DFT results

Compound	Symmetry	Case	Functional	Remark	Result	experimental value
Hf6CO	P312	-	MACE-MPA-0 (machine-learned potential)	-	arithmetic mean of the Voigt and Reuss shear moduli 62.37 GPa; E_Hill 163.5 GPa; elastic constant C11 225.3 GPa; elastic constant C12 107.7 GPa; elastic constant C13 93.91 GPa; elastic constant C33 254.2 GPa	-
Rb₂NiTe₂	Immm	-	AM05	without LO-TO splitting	ω_max(Γ) 256 cm^-1	-
KScTi2O6	Pmm2	at 15 GPa	PBEsol	-	longest K bond length in the first coordination shell 3.071 Å; relative volume variation -9.979 %	-
Sr	Fm-3m	-	AM05	-	Poisson's ratio from the Hill-averaged bulk and shear moduli 0.284	Poisson's ratio 0.28 (fcc, polycrystal, derived from measured elastic moduli)
SrPbZr2O6	Pmm2	-2.4% uniaxial strain along [010]	HSE06@PBE	doubtful: the step to a band edge, which was taken from another method's bands, may not hold here	calculated minimum direct band gap 4.983 eV	-
Mg₂SnGeO₆	R3	+2% strain along the [112̄0] axis, no transverse cell relaxation	PBE	-	E_strain 3.862 meV/atom; stress along the uniaxial loading direction (positive for tension) 5.859 GPa	-
In₂CN	R3̄m	-	PBE	without LO-TO splitting	ω_max(Γ) 485 cm^-1	-
InCu₇O₄	C2/m	+1% strain applied along the [001] axis	HSE06+D4	-	calculated energy gap 1.33 eV	-
HfSnO₄	Cmmm	-2.4% strain applied along the [100] axis	PBEsol	without LO-TO splitting	ω_max(Γ) 787 cm^-1	-
magnesium ferrite	I4₁/amd	-	SCAN	-	largest local spin magnetic moment μ_spin 4.103 μB	MgFe2O4 (spinel, Fd-3m): ordered moment 2.48 μB (for Fe, Fe3+ on octahedral B site, 14 mol% Mg on A sites, neutron diffraction)
MgZnO₂	R3m	biaxial ε∥ = -1.2%, (0001) plane	r2SCAN	-	conduction-band effective mass 0.28 m_0	-
lutetium niobate	Cmmm	-	HSE06	-	calculated energy gap 3.67 eV	-
Ruddlesden–Popper bilayer strontium ruthenate	I4/mmm	+1% strain applied along the [100] axis	MACE-MPA-0 (machine-learned potential)	-	E_strain 0.470 meV/atom; stress along the uniaxial loading direction (positive for tension) 1.101 GPa	-
Na₂Cr₂MnO₇	P4̄2₁m	-	PBE+U	-	largest local spin magnetic moment μ_spin 4.510 μB	-
ScBiO3	Cc	-	LDA	-	conduction-band effective mass 0.50 m_0	-
Dy₂Hf₂O₇ pyrochlore	-	+1.5% strain along the [110] axis, no transverse cell relaxation	PET-OMat-S (machine-learned potential)	-	E_strain 2.733 meV/atom; stress along the uniaxial loading direction (positive for tension) 4.333 GPa	-
InGa₂P₃	Cmc2₁	-1% strain applied along the [100] axis	PET-OMAD-S (machine-learned potential)	-	E_strain 0.741 meV/atom; stress along the uniaxial loading direction (positive for tension) -1.088 GPa	-
Mn₆OsPtN₂	P4/mmm	-	PET-OMat-S (machine-learned potential)	-	lowest zone-center optical phonon frequency (negative if imaginary) 74.30 cm^-1	-
cuprite cuprous oxide	-	+3% strain applied along the [110] axis	HSE06	-	calculated energy gap 2.02 eV	unstrained Cu2O (Pn-3m): band gap 2.17 eV
nickel	-	-	PW91	-	magnetic moment per atom 0.59 Bohr magnetons per atom	saturation moment per atom 0.6 μB (bulk)
GdNi₂Ge₂	I4/mmm	-	PBE	-	electronic DOS in a window of about ±0.2 eV centered on the Fermi energy 0.743 states/eV per atom; spin polarization around the Fermi energy -15.92 %; largest local spin magnetic moment μ_spin 6.988 μB	-
GeSiN₂	R3m	+2% (0001) biaxial strain, out-of-plane dimension fixed	PBE+D3(BJ)	-	E_strain 13.19 meV/atom; average in-plane stress (tensile positive) 7.763 GPa	-
WTiO₄	Cmmm	+0.5% strain applied along the [001] axis	PBEsol	-	mean atomic volume 10.8 Å3/atom	-
BST50	I4mm	biaxial ε∥ = -2.4%, (001) plane	PBE	-	mean atomic volume 12.8 Å3/atom	-